Relaxed structures from a DFT study of the aqueous cleavage of the Si-O bond of Si(OH)3-OH by NH3; 3 further explicit waters

They can include metastable forms and fragments. Learned potentials proposed many of the starting structures.

The reactants' complex (13 H, 1 N, 7 O and 1 Si atoms, singlet), relaxed in B3LYP-D4 in a continuum of water:
22
pbc="F F F"
O -0.174 -1.889 1.271
Si -0.073 -1.515 -0.32
O 1.463 -1.165 -0.767
O -1.101 -0.289 -0.633
O -0.563 -2.814 -1.195
N -0.938 0.944 -2.961
O 2.666 0.528 0.98
O -1.4 1.643 1.291
O 0.521 0.353 2.7
H 0.078 -1.177 1.908
H -0.643 0.313 -3.711
H -1.036 0.191 -1.55
H -0.007 -3.607 -1.194
H 1.957 -0.526 -0.188
H -1.831 1.35 -3.252
H -0.259 1.71 -2.939
H 1.968 0.566 1.677
H 2.741 1.436 0.649
H -1.377 0.959 0.577
H -2.296 1.598 1.657
H -0.209 0.922 2.339
H 0.515 0.469 3.662

The products' complex (13 H, 1 N, 7 O and 1 Si atoms, singlet), relaxed in B3LYP-D4 in a continuum of water:
22
pbc="F F F"
O -0.051 -3.421 0.38
Si -0.126 -1.786 0.172
O -0.379 -0.909 1.444
O 1.101 -1.42 -0.832
O 2.941 0.369 -0.122
N -1.578 -1.589 -0.966
O 1.693 2.602 0.804
O -0.817 1.615 1.108
O -1.887 1.218 -1.381
H -0.619 -3.812 1.06
H -0.664 0.624 1.297
H 1.782 -0.748 -0.543
H 2.513 1.195 0.225
H -1.463 -2.097 -1.851
H -1.727 -0.579 -1.205
H -2.452 -1.927 -0.546
H 3.493 0.045 0.606
H 1.66 3.301 0.133
H 0.751 2.316 0.928
H -1.385 1.949 1.818
H -1.261 1.575 -2.029
H -1.523 1.48 -0.499

An intermediate (13 H, 1 N, 7 O and 1 Si atoms, singlet), relaxed in B3LYP-D4 in a continuum of water:
22
pbc="F F F"
O -0.012 -2.382 -0.05
Si -0.305 -0.871 -0.723
O -1.381 0.166 -0.002
O 0.185 -0.602 -2.307
O 1.107 -0.099 0.013
N -1.888 -1.731 -1.537
O 1.439 2.61 -0.221
O -0.578 2.253 1.712
O 1.09 0.228 2.739
H 0.745 -2.413 0.552
H -1.044 0.879 0.586
H 1.003 -0.093 -2.393
H 1.956 -0.506 -0.217
H -1.634 -2.524 -2.134
H -2.419 -1.078 -2.12
H -2.533 -2.088 -0.827
H 1.361 1.623 -0.229
H 1.131 2.893 -1.095
H 0.085 2.595 1.073
H -0.053 1.64 2.272
H 1.13 0.019 1.773
H 0.614 -0.517 3.137

An intermediate (13 H, 1 N, 7 O and 1 Si atoms, singlet), relaxed in B3LYP-D4 in a continuum of water:
22
pbc="F F F"
O 0.584 1.041 -0.587
Si 1.007 0.203 0.752
O 0.457 0.688 2.245
O 2.079 -1.063 0.639
O -0.446 -1.021 0.619
N 2.522 1.375 1.003
O -1.484 0.371 -1.977
O -2.737 0.157 0.244
O -0.591 -2.016 -1.778
H -0.233 0.795 -1.156
H -0.319 0.234 2.603
H 1.708 -1.955 0.578
H -0.461 -1.543 -0.255
H 3.078 1.131 1.829
H 2.232 2.352 1.118
H 3.157 1.351 0.199
H -2.373 0.353 -0.694
H -1.699 0.883 -2.769
H -1.358 -0.571 0.628
H -2.824 1.018 0.68
H -1.003 -1.111 -2.028
H -1.295 -2.673 -1.891
